Calculated properties

Q: What does r2SCAN+rVV10 give for the etch step ClF3(g) → Cl (on 2 O) + 3 F (each on 1 Ti) (ClF3 breaking its Cl-F bond) on (001)-oriented tetragonal SrTiO3 with a clean TiO2-terminated surface (1.21 nm² cell)?
A: The fluorine-chlorine distance in the transition-state geometry, for the bond that breaks is 2.61 Å and the lower bound on the magnitude of the transition-state imaginary frequency is 35 cm-1.